When the reaction O-H* + O-GeH3* → (O)2GeH2* + H2 (later ligand exchange; following O-H* + Ge2H6 → O-GeH3* + GeH4; the grafted Ge is bonded to one O of the surface; GeH3 = germyl) on a-SiO2 with 4.1 OH/nm² (periodic surface cell, 1.45 nm²) is calculated with transition-state theory on HSE06-D3(BJ)//r2SCAN+rVV10 (remark: r2SCAN+rVV10 missed its lab check on barriers; may be largely strain; one patch of a glass that a learned potential made), the base-10 logarithm of the barrier-crossing rate constant in s⁻¹ at 100 °C is -15.5, the base-10 logarithm of the barrier-crossing rate constant in s⁻¹ at 200 °C is -9.8, the base-10 logarithm of the barrier-crossing rate constant in s⁻¹ at 300 °C is -6.1 and the base-10 logarithm of the barrier-crossing rate constant in s⁻¹ at 400 °C is -3.5.